r²SCAN predicts that a Ni_Pd center in TiPdTe4 [P-3m1, No. 164] (on 1 of 4 sublattice sites) has a near-Fermi-level density of states (DOS, window half-width ≈ 0.4 eV) of 0.604 states/eV per atom.
optB86b-vdW predicts that an Ir_Al center in Ti2AlC MAX phase (on 1 of 8 sublattice sites) has a near-Fermi-level density of states (DOS, window half-width ≈ 0.4 eV) of 0.546 states/eV per atom.
r²SCAN predicts that As substituting for Te (next to 3 Cu and 1 Ga) in CuGaTe2 [P3m1] (1 in 18) (remark: doubtful: the average over energy may be far from the value at the Fermi level itself, and can even change the other way) has a near-Fermi-level density of states (DOS, window half-width ≈ 0.4 eV) of 0.203 states/eV per atom.
vdW-DF2 gives Fe9PtPdNi [Pm, No. 6] a near-Fermi-level density of states (DOS, window half-width ≈ 0.4 eV) of 1.561 states/eV per atom, a spin polarisation of the electronic states near the Fermi level of 0.86 % and a maximum site-projected spin moment of 2.351 μB.
r2SCAN+SOC predicts that a neutral Nb-on-Al antisite in Nb6PtAl [Pm-3] (32-atom cell) has a near-Fermi-level density of states (DOS, window half-width ≈ 0.4 eV) of 1.034 states/eV per atom.
PBEsol predicts that a V_In^0 center in CaAg5In [I-4m2, No. 119] (supercell of 28 atoms) has a near-Fermi-level density of states (DOS, window half-width ≈ 0.4 eV) of 0.353 states/eV per atom.
r²SCAN predicts that YAg7Al5 [C2, No. 5] has a near-Fermi-level density of states (DOS, window half-width ≈ 0.4 eV) of 0.277 states/eV per atom.
PBEsol gives a Ga_Sb center in A15 V3Sb (on 1 of 8 sublattice sites) a near-Fermi-level density of states (DOS, window half-width ≈ 0.4 eV) of 1.030 states/eV per atom.
SG4 gives FeRhSe2 [P-4m2, No. 115] a near-Fermi-level density of states (DOS, window half-width ≈ 0.4 eV) of 0.667 states/eV per atom.
MS-B86bl gives a Br_Se center in ordered YTe0.5Se0.5 [R3m, No. 160] (on 1 of 7 sublattice sites) (remark: doubtful) a near-Fermi-level density of states (DOS, window half-width ≈ 0.4 eV) of 0.461 states/eV per atom.
r²SCAN predicts that a Ge_Mn center in manganese aluminum [Pm-3m, No. 221] (on 1 of 16 sublattice sites) has a near-Fermi-level density of states (DOS, window half-width ≈ 0.4 eV) of 0.510 states/eV per atom, a spin polarisation of the electronic states near the Fermi level of -41.72 %, a M_tot per cell of 47.48 μB and a maximum site-projected spin moment of 3.435 μB.
PBEsol predicts that a neutral Hf interstitial in Ba3Hf2VO9 [P-3m1] (30-atom cell) (remark: doubtful) has a near-Fermi-level density of states (DOS, window half-width ≈ 0.4 eV) of 0.215 states/eV per atom.
mBEEF predicts that Nb2V2W3 [Cm, No. 8] has a near-Fermi-level density of states (DOS, window half-width ≈ 0.4 eV) of 0.888 states/eV per atom.
HISS predicts that a V_Ag^0 center in Ca5Ag [C2/m, No. 12] (supercell of 36 atoms) has a near-Fermi-level density of states (DOS, window half-width ≈ 0.4 eV) of 0.804 states/eV per atom.
r²SCAN predicts that a neutral C vacancy (site 3 of 3) in TaNbCN [P3m1] (48-atom cell) has a near-Fermi-level density of states (DOS, window half-width ≈ 0.4 eV) of 0.367 states/eV per atom.
r²SCAN predicts that Nb8Al [Fmmm, No. 69] has a near-Fermi-level density of states (DOS, window half-width ≈ 0.4 eV) of 1.004 states/eV per atom.
PBEsol gives a neutral Al-on-Fe antisite in NbMnFeAl [F-43m] (32-atom cell) a near-Fermi-level density of states (DOS, window half-width ≈ 0.4 eV) of 0.914 states/eV per atom, a spin polarisation of the electronic states near the Fermi level of -47.09 %, a M_tot per cell of 6.601 μB and a maximum site-projected spin moment of 0.840 μB.
HSE06 gives a Lu_Sc center (next to 8 Sc and 4 Zr) in MgSc4Zr [P4/mmm, No. 123] (on 1 of 16 sublattice sites) a near-Fermi-level density of states (DOS, window half-width ≈ 0.4 eV) of 1.033 states/eV per atom.
LDA predicts that Sn4Sb3Te [Cmmm] has a near-Fermi-level density of states (DOS, window half-width ≈ 0.4 eV) of 0.496 states/eV per atom.
LDA predicts that dinickel germanide [P-62m, No. 189] has a near-Fermi-level density of states (DOS, window half-width ≈ 0.4 eV) of 0.480 states/eV per atom.
HSE06 gives HfRhNi4 [F-43m, No. 216] a near-Fermi-level density of states (DOS, window half-width ≈ 0.4 eV) of 0.639 states/eV per atom.
vdW-DF-cx gives Bi substituting for Te (site 2 of 3) in Ti2STe3 [Pm] (1 in 12) a near-Fermi-level density of states (DOS, window half-width ≈ 0.4 eV) of 0.508 states/eV per atom.
SG4 predicts that ordered Sn0.5Ge0.5 [C2/m, No. 12] has a near-Fermi-level density of states (DOS, window half-width ≈ 0.4 eV) of 0.074 states/eV per atom.
WC predicts that Nb3Si2 [P4/mbm] has a near-Fermi-level density of states (DOS, window half-width ≈ 0.4 eV) of 0.596 states/eV per atom.
OFR2 predicts that Sc3Fe8Ga [R3m, No. 160] has a near-Fermi-level density of states (DOS, window half-width ≈ 0.4 eV) of 0.749 states/eV per atom, a spin polarisation of the electronic states near the Fermi level of -10.01 % and a maximum site-projected spin moment of 1.851 μB.
AM05 gives Ru3Co7Cu4 [P3m1, No. 156] a near-Fermi-level density of states (DOS, window half-width ≈ 0.4 eV) of 0.963 states/eV per atom, a spin polarisation of the electronic states near the Fermi level of -30.23 % and a maximum site-projected spin moment of 1.624 μB.
PBEsol predicts that Ba4Mo2S5O3 [C2/m, No. 12] has a near-Fermi-level density of states (DOS, window half-width ≈ 0.4 eV) of 0.438 states/eV per atom, a polycrystalline shear modulus in the Voigt-Reuss-Hill approximation of 41.93 GPa, a VRH-averaged elastic modulus E of 107.7 GPa, a highest zone-center phonon frequency of the computed cell of 483.6 1/cm, an isotropic Poisson ratio (VRH) of 0.284 and a polycrystalline longitudinal elastic wave velocity v_l of 5.005 km s⁻¹.
PBEsol predicts that Ba2Mg3Al [R-3m, No. 166] has a near-Fermi-level density of states (DOS, window half-width ≈ 0.4 eV) of 0.807 states/eV per atom.
HSEsol gives Au substituting for Pd (site 3 of 3) in Sr2Pd4Ge3Si [P-4m2] (1 in 16) a near-Fermi-level density of states (DOS, window half-width ≈ 0.4 eV) of 0.393 states/eV per atom.
HSE06 predicts that a Fe_Cr center (site 2 of 2) in chrome carbide [Cmcm, No. 63] (on 1 of 18 sublattice sites) has a near-Fermi-level density of states (DOS, window half-width ≈ 0.4 eV) of 0.461 states/eV per atom.
PBEsol gives a Ga_Ge center (5-fold site) in Ca2Ir4ZnGe3 [C222, No. 21] (on 1 of 9 sublattice sites) a near-Fermi-level density of states (DOS, window half-width ≈ 0.4 eV) of 0.368 states/eV per atom.
PBEsol predicts that a Sn_In center (site 1 of 4) in In4GaAlSb6 [C2, No. 5] (with 8.33% tin) has a near-Fermi-level density of states (DOS, window half-width ≈ 0.4 eV) of 0.408 states/eV per atom.